## As2Se3 (space group C2/m), W substituting for As (3-fold site), 1 in 12
r2SCAN+rVV10 results
calculated gap between filled and empty levels: 0.160 eV